Calculations on SrCaMgTeO6 [Cm, no. 8] with r2SCAN (remark: doubtful: the cell and its end members may not have kept one structure) yield a mixing energy relative to Sr2MgTeO6 and Ca2MgTeO6 in the C2/m structure of 9.912 meV atom⁻¹.